Simulation summary

With r2SCAN ΔSCF on r2SCAN+rVV10 geometries, we obtain for a W atom (in Cl4W; bonded to 4 Cl, and to O of the surface) of the adsorbed product of the step O-H* + WCl5 → O-WCl4* + HCl on hydroxylated α-Al2O3 (0001) facet with bridge-bonded OH at a surface concentration of 15.3/nm² (θ = 0.73 nm⁻²) (remark: not checked against measurements; the product may have lower forms; about the mean of a spin-split line; less sure for a transition metal in a compound) an initial-state part of the W 4f7/2 shift (relative to W bonded to 6 F in gaseous WF6) of -4.67 eV.